Calculated properties

Compound & Space group & Case & Functional & Remark & Result & observed \\
\hline
ordered In$_{0.75}$Ga$_{0.25}$Se & R3m & neutral selenium vacancy defect (Vac$_\text{Se}$) (site 3 of 4), 32-atom cell, from the pure elements & SG4 & doubtful: it includes the strain energy of another functional's geometry & ΔE$_f$ 2.5 eV & - \\
Nb2 S1(100) surface & P4/nmm & 8.3 Å film & r2SCAN & - & DOS near E$_F$ (about ±0.2 eV) 0.605 states/eV per atom & - \\
Bi8 Pd1 Rh2 Zn1 & I4/mmm & - & r2SCAN & - & B$_0$ 78 GPa & - \\
Cr2 Te4 Zn1 & Fd$\bar{3}$m & neutral tellurium vacancy defect (Vac$_\text{Te}$), 28-atom cell, from the pure elements & r2SCAN & - & ΔE$_f$ 2.4 eV & - \\
Pd3 Pt12 Ru1 & P4/mmm & gold dopant on a platinum site (Au$_\text{Pt}$) (site 4 of 5), 1 in 24 & SevenNet-l3i5 (machine-learned potential) & - & substitutional energy 0.4 eV & - \\
Bi2VSbO8 & I-4 & - & HSE06 & - & B$_0$ 135 GPa & - \\
As4 Ga3 In2 Sb1 & I$\bar{4}$m2 & neutral antimony-on-gallium antisite (Sb$_\text{Ga}$) (site 2 of 2), 30-atom cell, from the pure elements & vdW-DF2 & doubtful: it includes the strain energy of another functional's geometry & ΔE$_f$ 2.7 eV & - \\
Ag1 Mn1 Se4 Sn1 & Imma & copper dopant on a silver site (Cu$_\text{Ag}$), 1 in 4 & PBEsol & - & DOS near E$_F$ (about ±0.4 eV) 0.389 states/eV per atom; spin polarization ratio near the Fermi energy -10.48 %; total spin magnetic moment of the cell 10.78 μ_B; largest single-site spin moment (m$_{max}$) 2.988 μ_B & - \\
Ir1 La2 Pd3 Sn4 & C222 & indium dopant on a palladium site (In$_\text{Pd}$) (4-fold site), 1 in 9 & r2SCAN & - & substitutional energy 1.2 eV & - \\
Be1 Cd1 Se2 & Pna2$_1$ & - & LDA & - & electron effective mass 0.15 m_0 & - \\
Ag2 La5 Sb1 & I4/mcm & magnesium dopant on a silver site (Mg$_\text{Ag}$), 1 in 8 & PBEsol & - & DOS near E$_F$ (about ±0.4 eV) 1.294 states/eV per atom & - \\
Cd1 Cu2 S3 Se1 Si1(010) surface & Cm & 15.5 Å film & HSE06 & - & E$_{surf}$ 0.5 J/m^2 & - \\
Al1 O3 Si1 & P$\bar{3}$1m & - & HSE06+BSE & - & ground-state direct-exciton binding energy 1.284 eV; E$_{opt}$ (first bright exciton) 5.782 eV; n(589 nm) with excitonic effects 1.849 & - \\
Ag1 Cl6 Cu1 Tl2 & I4/mmm & lead dopant on a thallium site (Pb$_\text{Tl}$), 1 in 8 & rMS-RPBEl & doubtful: it includes the strain energy of another functional's geometry & substitutional energy -0.4 eV & - \\
ordered SrS$_{0.8}$Se$_{0.2}$(100) surface & C2/m & 6.1 Å film & r2SCAN & - & ionization potential 3.6 eV & - \\
In4 La3 Y1 & P4/mmm & silver dopant on an indium site (Ag$_\text{In}$) (8-fold site), 1 in 16 & r2SCAN & - & DOS near E$_F$ (about ±0.4 eV) 0.659 states/eV per atom & - \\
As5 Sc6 Se1 & C2/m & neutral native scandium interstitial (Sc$_\text{i}$), 36-atom cell, from the pure elements & r2SCAN & - & ΔE$_f$ 4.4 eV & - \\
cubic perovskite BaNbO$_3$ & - & lanthanum dopant on a niobium site (La$_\text{Nb}$), 1 in 7 & HSE06 & - & DOS near E$_F$ (about ±0.4 eV) 0.170 states/eV per atom & - \\
Rb2KNaCu2As2 & Pm & - & PBEsol & - & formation energy per atom -0.3 eV atom⁻¹ & - \\
Ba1 F6 Ni1 Sr1 & P3m1 & - & r2SCAN & - & volume 13 Å³/atom & - \\
Cu2ZnCdGa2S6 & P1 & - & r2SCAN+D4 & - & formation energy per atom -0.8 eV atom⁻¹ & - \\
beta-tungsten & - & substitutional platinum (Pt$_\text{W}$) (12-fold site), 1 in 32 & PBEsol & - & substitutional energy -0.5 eV & - \\
CsCaP & P4/nmm & Sc substituting for Ca, 1 in 8 & HSE06 & - & calculated maximum bandgap in the neighbourhood of the Fermi energy 2.181 eV; calculated electronic gap between occupied and empty levels 0.000 eV & - \\
1T-tin(IV) sulfide & - & bismuth dopant on a tin site (Bi$_\text{Sn}$), 1 in 9 & rev-vdW-DF2 & doubtful & total spin magnetic moment of the cell 0.480 μ_B; largest single-site spin moment (m$_{max}$) 0.048 μ_B & - \\
InAl4PSb4 & I-4 & (100) surface, 19.2 Å film & PBEsol & - & ionization potential 5.0 eV & - \\
Cu1 S1 Sc1 Se1(100) surface & C2/m & 18.6 Å film & HISS & doubtful: it includes the strain energy of another functional's geometry & E$_{surf}$ 0.3 J/m^2 & - \\
As2 Li9 Sb1 & Immm & - & r2SCAN & - & mass per unit volume 3.007 g/cc; average nearest-neighbour interatomic distance 2.669 Å; a-axis lattice constant 4.439 Å; unit-cell edge length b 6.251 Å; c-axis lattice parameter 13.30 Å; average bond length from Sb to its 8 closest atoms 2.808 Å & - \\
H6 Mn1 Na1 Rb2 & P$\bar{3}$m1 & - & HISS & - & net magnetic moment μ 0.2 μ_B/atom & - \\
Al4 In2 N3 P3 & P1 & zinc dopant on an indium site (Zn$_\text{In}$) (site 1 of 2), 1 in 4 & LDA & doubtful: it includes the strain energy of another functional's geometry & substitutional energy -1.3 eV & - \\
Sb$_2$Se$_3$ (antimony triselenide) & P2$_1$/m & (010) surface plane, 4.0 Å film & PBEsol & - & electron affinity 3.8 eV & Sb2Se3 (Pnma): electron affinity 4.15 eV \\
Ag1 Al7 La2 & P$\bar{4}$m2 & neutral aluminum vacancy defect (Vac$_\text{Al}$) (site 5 of 5), 30-atom cell, from the pure elements & PET-OMat-S (machine-learned potential) & - & ΔE$_f$ 0.9 eV & - \\
Mo1 N1 Ta1 & P4/nmm & lutetium dopant on a tantalum site (Lu$_\text{Ta}$), 1 in 8 & HSE06 & - & DOS near E$_F$ (about ±0.4 eV) 0.192 states/eV per atom & - \\